DFT results

Ga₃MoZr (No. 180) by r²SCAN -> ρ_calc 7.88 g/cc, formation energy with respect to competing phases 107 meV/atom, cohesive energy 4.32 eV atom⁻¹, DOS(EF) 0.40 per eV per atom
Mo3Co (Pm-3n) by r²SCAN -> ρ_calc 9.94 g/cc, formation energy with respect to competing phases 109 meV/atom, cohesive energy 5.30 eV atom⁻¹, DOS(EF) 0.92 per eV per atom
In₂Ca₅P₆ (No. 55) by r²SCAN -> ρ_calc 3.36 g/cc, cohesive energy 3.82 eV atom⁻¹
elemental sulfur (No. 13) by r2SCAN+D4 -> ρ_calc 2.14 g/cc [experiment: S (octahedral (orthorhombic), Fddd): density = 2.07 g/cm³ (273 K)]
HgCu₂SiTe₄ (No. 31), without spin polarization by r2SCAN+rVV10 -> ρ_calc 6.52 g/cc, cohesive energy 3.08 eV atom⁻¹ [experiment: HgCu2SiTe4 (tetragonal, I-42m): density = 6.5416 g/cm³ (calculated from X-ray cell)]
SnHfMg₂O₆ (No. 146) by r2SCAN+U+rVV10 -> ρ_calc 6.50 g/cc
Cu₂BO₆N (No. 5) by r2SCAN+U -> ρ_calc 4.04 g/cc, formation energy with respect to competing phases 69 meV/atom
SnNiY₂Se₆ (No. 1) by r2SCAN+rVV10 -> ρ_calc 5.36 g/cc, formation energy with respect to competing phases 53 meV/atom, cohesive energy 4.58 eV atom⁻¹, DOS(EF) 0.23 per eV per atom